Q: What does MACE-MPA-0 (machine-learned potential) give for monoclinic SnIn$_4$O$_8$ in C2/m, #12 (remark: without LO-TO splitting)?
A: The highest zone-center phonon frequency is 643 cm⁻¹.

Task: estimate the LDA result for tetragonal AlIn$_3$P$_4$ in I$\bar{4}$2m, #121.
Answer: volume 23.4 Å³ per atom

Q: What does r2SCAN give for trigonal MoHfS$_3$Te in P3m1, #156 (at 1 GPa)?
A: The computed band gap is 0.00 eV.

Q: What does PBEsol give for tetragonal AgPtEuGe$_2$ in I$\bar{4}$m2, #119 (remark: not the ground state)?
A: The density is 10.34 g/cm³, the mean distance to the nearest neighbour is 2.663 Å, the lattice constant a is 4.327 Å, the lattice constant c is 10.30 Å and the mean distance from the Eu site to its 16 nearest neighbours is 3.330 Å.

Task: estimate the HSE06 result for Hf2CrN in Immm (remark: doubtful: it relaxed to a cell whose proportions differ from the given one's by over 8%).
Answer: computed band gap 0.00 eV

Task: estimate the rSCAN result for rhombohedral Cu$_2$LaSi in R$\bar{3}$m, #166 (remark: doubtful: it includes the strain energy of another functional's geometry).
Answer: formation energy -0.41 eV per atom

Task: estimate the AM05 result for trigonal Ga$_2$AgAu$_2$ in P$\bar{3}$m1, #164 (remark: without LO-TO splitting).
Answer: highest zone-center phonon frequency 219 cm⁻¹

Q: What does rVV10 give for monoclinic Sn$_5$GeAs$_6$ in Cm, #8?
A: The lowest optical phonon at the zone centre (negative if imaginary) is 41.42 cm⁻¹.